Ba2TiSnO6 (Amm2), La substituting for Ba, 1 in 6 / MACE-MPA-0 (machine-learned potential) / ΔE_sub: -1.8 eV
cubic antiperovskite Ca₃GeO, substitutional Cu impurity at the Ca site, on 1 of 21 sublattice sites / r2SCAN / ΔE_sub: 3.0 eV
Y₅HfN₆ (C2/m), neutral Y-site vacancy (site 3 of 3), 36 atoms/cell / OFR2 / DOS within ~0.4 eV of EF: 0.048 states/eV per atom
Ti5In2Bi (I4/mmm) / PBEsol (remark: without LO-TO splitting) / maximum zone-center phonon frequency (no LO-TO splitting): 245 1/cm
Mg₄PdZn₂ (R3̄m) / PET-OMat-S (machine-learned potential) (remark: without LO-TO splitting) / maximum zone-center phonon frequency (no LO-TO splitting): 257 1/cm
CaScHf2N4 (Imma), neutral Hf-on-Sc antisite, 32-atom cell / PBEsol / DOS within ~0.4 eV of EF: 0.185 states/eV per atom
Nb3Rh (Pm-3n), Pb substituting for Rh, 1 in 8 / vdW-DF-cx / DOS within ~0.4 eV of EF: 0.976 states/eV per atom
TiNb₃C₂N₂ (R3m), substitutional O impurity at the C site (next to 3 Nb and 3 Ti), on 1 of 8 sublattice sites / r2SCAN / ΔE_sub: -2.8 eV